r2SCAN run on Pb2CoWO6 in C2/m, #12, vanadium substituting for W, 1 of 4 replaced (remark: not the ground state) finished: lattice constant a = 9.696 Å, lattice constant b = 5.581 Å, lattice constant c = 5.634 Å, mean distance from the doped site to its 6 nearest neighbours = 1.898 Å, change in volume per atom = -2.083 %
r2SCAN run on Mn2IrCo2PdGa2 in P-4m2, #115 finished: lattice constant a = 4.209 Å, lattice constant c = 5.909 Å, density = 10.56 g/cm³, mean distance to the nearest neighbour = 2.566 Å, mean distance from Pd to its 8 nearest neighbours = 2.579 Å
r2SCAN run on TiTa2Si2 in P4/mbm, #127 finished: lattice constant a = 6.626 Å, lattice constant c = 3.494 Å
HSE06 run on CsSrBi in P4/nmm, #129 finished: lattice constant a = 5.798 Å, lattice constant c = 9.051 Å, density = 4.688 g/cm³, mean distance to the nearest neighbour = 3.580 Å, shortest distance between two atoms = 3.402 Å
r2SCAN+rVV10 run on W2SnS4Se2 in P1, As substituting for S (site 4 of 4), 1 in 16 finished: lattice constant a = 3.364 Å, lattice constant b = 6.485 Å, lattice constant c = 9.341 Å, change in volume per atom = 1.747 %
r2SCAN run on rock-salt ScN in Fm-3m, #225, Pd substituting for Sc, 1 of 16 replaced finished: lattice constant a = 4.489 Å, mean distance from the doped site to its 6 nearest neighbours = 2.294 Å, change in volume per atom = -0.599 %
r2SCAN run on MnFe2Co2 in P3m1, #156 finished: lattice constant a = 2.565 Å, lattice constant c = 21.17 Å
r2SCAN run on L12 TiPd3, Fe substituting for Ti, 1 of 8 replaced finished: lattice constant a = 3.889 Å, mean distance from the doped site to its 12 nearest neighbours = 2.755 Å, change in volume per atom = -0.307 %